Computed values

Q: What does harmonic transition-state theory on optB88-vdW//rev-vdW-DF2 give for the reaction SiBr4* → SiBr3* + Br* on Mo/Si-terminated tetragonal MoSi2(110) (remark: the same calculation in rev-vdW-DF2 missed its lab check on barriers; the barrier may be too low, as DFT didn't follow the whole path)?
A: The decadic logarithm of the forward rate coefficient in s⁻¹ at 200 °C is 8.9, the decadic logarithm of the forward rate coefficient in s⁻¹ at 300 °C is 9.5, the decadic logarithm of the forward rate coefficient in s⁻¹ at 400 °C is 9.9, the log10 of the backward rate constant in site⁻¹ s⁻¹ at 300 °C and unit coverages is 4.2 and the log10 of the reactive sticking coefficient at 300 °C is 0.0.

Task: estimate the r2SCAN+rVV10//rev-vdW-DF2 result for the dissociation of adsorbed Al(CH3)2Cl into adsorbed Al(CH3)Cl and CH3 on the Al/Co-terminated CoAl(110) surface bearing 3.3 CH2CHCH2 per nm² (0.91 nm² cell) (remark: the same calculation in rev-vdW-DF2 missed its lab check on clean surfaces' barriers; the barrier may be too high, as the path starts above the reactants' lowest state; the saddle has no imaginary mode on a rigid slab; the slab's lower magnetic state isn't used).
Answer: reaction barrier measured from the adsorbed reactant 0.63 eV, saddle-point energy with respect to the gaseous reactant -1.20 eV and ETS(covered) − ETS(clean), both relative to the gas phase 0.43 eV

Task: estimate the HSE06 result for aluminum replacing boron paired with a nitrogen-on-boron antisite in h-BN (at the measured lattice, charge +1, spin 1/2, about C1 symmetry, nucleus: B with 3 N at 1.43 to 1.48 Å, 2.47 Å from the atom with the most spin) (remark: in a test radical the isotropic part was over 25% off the all-electron value).
Answer: smallest-magnitude principal value of the ¹¹B hyperfine tensor -1.85 MHz, intermediate-magnitude principal value of the ¹¹B hyperfine tensor -4.10 MHz, largest-magnitude principal value of the ¹¹B hyperfine tensor -4.59 MHz and core-polarization contribution to the ¹¹B isotropic hyperfine coupling constant -0.12 MHz

Task: estimate the PBEsol on r2SCAN geometries result for an interstitial gold atom in hexagonal TaN (P-62m) (remark: not checked against measurements; may not be converged with the cell's size; it pushes an atom of N off its site).
Answer: dissolution energy of Au, referenced to bulk Au 9.31 eV

Task: estimate the rev-vdW-DF2 result for the band of the symmetric Si-O stretch of OH bonded to Si (one mode per cell) at the reacting site before the step O-H* + (O)2Hf(C5H5)(NMe2)* → (O)3Hf(C5H5)* + HNMe2 (earlier: HfCp(NMe2)3 binds at O-H and loses NMe2 as HNMe2, then the grafted group loses NMe2 as HNMe2 to another O-H) on amorphous SiO2 with 4.1 OH per nm² (1.5 nm² cell) (remark: one small patch, and a learned potential made the glass).
Answer: mean bond length ⟨r⟩ of the stretching bonds 1.642 Å

Task: estimate the DD-PBE0 on HSE06 geometries result for an interstitial copper atom in diamond cubic Si (charge 0, spin 1/2, about Td symmetry, nucleus: Si with 4 Si at 2.35 to 2.36 Å, 4.78 Å from the atom with the most spin, mean of 4 alike) (remark: probably depends on the cell's size; the isotropic part lacks core polarization).
Answer: isotropic hyperfine interaction with the ²⁹Si nucleus -63.4 MHz and silicon-29 dipolar hyperfine coupling constant (A∥ − A_iso)/2 -2.22 MHz

Q: What does HSE06 on r2SCAN geometries give for an O atom (bonded to 4 In; to 3 In without the defect; 2.63 Å from the defect) at an O vacancy holding two H (charge 0; as two H on metals; the missing O was bonded to 3 In; nearest metals In at 2.0 Å, In at 2.1 Å, In at 2.2 Å, In at 3.3 Å and Zn at 3.3 Å) in amorphous indium-zinc oxide (5:1 In:Zn) (remark: such values missed their lab check; a learned potential made the glass)?
A: The ¹⁷O quadrupolar coupling constant C_Q is 2.46 MHz.

Task: estimate the HSE06-D3(BJ)//r2SCAN+rVV10 with a ωB97M-V cluster correction result for the reaction N-H* + SiMe4 → N-SiMe3* + CH4 (first ligand exchange) on β-Si3N4(0001) with 6.0 NH2 and 6.0 NH per nm² (1.50 nm² cell) (remark: r2SCAN+rVV10 missed its lab check on barriers).
Answer: activation energy from the adsorbed state 2.42 eV, barrier height measured from the separated reactants 1.96 eV, transition-state energy relative to the adsorbed products 3.18 eV and effective barrier with desorption included (largest climb from any state to a later one along the reaction path) 2.42 eV